Simulation summary

crystal  symmetry  theory  result
La4As3  I-43d, cubic  r2SCAN+rVV10  quadrupole coupling size (As) 36.5 MHz; highest NQR line (As) 18.3 MHz
VMoSb4  Cm, monoclinic  DFT-r2SCAN  quadrupole coupling size (Mo) 3.29 MHz; highest NQR line (Mo) 0.870 MHz
Ba2MgHfSe5  Cmc21, orthorhombic  r2SCAN+rVV10  quadrupole coupling size (Hf) 1501 MHz; highest NQR line (Hf) 315 MHz
YAcO2S  P4mm, tetragonal  DFT-r2SCAN  quadrupole coupling size (O) 0.468 MHz; highest NQR line (O) 0.140 MHz; field gradient Vzz (S) -0.116 ×10²¹ V/m²; field gradient's asymmetry (S) 0.00; quadrupole coupling size (S) 0.195 MHz; highest NQR line (S) 0.098 MHz
NaSbSeS  R3m, rhombohedral  DFT-r2SCAN  quadrupole coupling size (S) 1.47 MHz; highest NQR line (S) 0.733 MHz
CaZn2Si2  I4/mmm, tetragonal  DFT-r2SCAN  quadrupole coupling size (Zn) 7.77 MHz; highest NQR line (Zn) 2.33 MHz; field gradient Vzz (Si) 1.45 ×10²¹ V/m²; field gradient's asymmetry (Si) 0.00
TiTaPdCu  P4mm  DFT-r2SCAN  quadrupole coupling size (Ta) 664 MHz; highest NQR line (Ta) 142 MHz; field gradient Vzz (Pd) -6.08 ×10²¹ V/m²; field gradient's asymmetry (Pd) 0.00; quadrupole coupling size (Pd) 97.0 MHz; highest NQR line (Pd) 29.1 MHz
Ca3Th2HfP6  C2/m, monoclinic  DFT-r2SCAN  quadrupole coupling size (Hf) 75.8 MHz; highest NQR line (Hf) 15.8 MHz